Computed values

compound & case & theory & remark & Zn 1s BE shift (initial state only) vs. mean Zn BE of the defect-free film [eV] & Zn 1s BE shift (initial state only, same atom, defective minus pristine) [eV] \\
\hline
a-InGaZnO4 (cooling rate 3 K/ps) & Zn atom (bonded to 4 O; 3.87 Å from the defect) at an O vacancy (charge 0; the missing O was bonded to 1 Ga and 2 Zn; nearest metals Ga at 1.4 Å, Zn at 1.8 Å, Zn at 1.9 Å, Ga at 2.9 Å and Ga at 3.0 Å) & DFT (r2SCAN) & not checked against measurements; a learned potential made the glass; with the core hole its sign may differ & 0.18 & -0.18 \\